First-principles data

Compound & Space group & Case & Functional & Remark & Highest stable charge q [e] & Lowest stable net charge [e] \\
\hline
monoclinic YAl₃N₄ & Cm & H at an interstitial site, atomically ordered alloy & r²SCAN with HSE06 band edges & a lower state may be missing & 1 & -1 \\